We ran DFT-HSE06 on the point defect Co_Cd in cadmoselite (cadmium selenide) (chemical potentials referenced to the elemental phases) (remark: a hybrid suits this metal reservoir poorly; not checked against measurements) and found that its formation energy for EF in the middle of the band gap is -0.03 eV, its favoured charge state with the Fermi energy at the middle of the band gap is 0.00 e and its formation energy at the VBM for charge state 0 is -0.03 eV.